Simulation summary

r²SCAN gives tetragonal HfZrC$_{2}$ in P4/mmm, tetragonal a Hf 5d orbital occupancy per atom of 2.7, a Zr 4d orbital occupancy per atom of 2.7, a C 2p orbital occupancy per atom of 3.3 and an occupied C 2p band center relative to the Fermi level of -2.70 eV.

r²SCAN gives monoclinic Ag$_{5}$Ga$_{2}$Al$_{4}$ in C2/m, monoclinic an Ag 4d orbital occupancy per atom of 9.8, an occupied Ag 4d band center relative to the Fermi level of -5.47 eV, a Ga 4s orbital occupancy per atom of 1.3, an occupied Ga 4s band center relative to the Fermi level of -5.83 eV, a Ga 4p orbital occupancy per atom of 2.1 and an occupied Ga 4p band center relative to the Fermi level of -3.44 eV.

r2SCAN+rVV10 gives orthorhombic GdZnInSe$_{3}$ in Cmcm, orthorhombic a Gd 5d orbital occupancy per atom of 1.9, a Gd 4f orbital occupancy per atom of 7.1, a mean energy of the filled gadolinium 4f states measured from the valence band edge of -5.08 eV, a Zn 3d orbital occupancy per atom of 10, a mean energy of the filled zinc 3d states measured from the valence band edge of -7.18 eV and an In 5s orbital occupancy per atom of 1.9.

r2SCAN+rVV10 predicts that boussingaultite ((NH$_{4}$)$_{2}$Mg(SO$_{4}$)$_{2}$·6H$_{2}$O) has a N 2p orbital occupancy per atom of 4.2, a mean energy of the filled nitrogen 2p states measured from the valence band edge of -6.47 eV, a H 1s orbital occupancy per atom of 0.4, a mean energy of the filled hydrogen 1s states measured from the valence band edge of -6.68 eV, a S 3p orbital occupancy per atom of 1.2 and a mean energy of the filled sulfur 3p states measured from the valence band edge of -5.55 eV.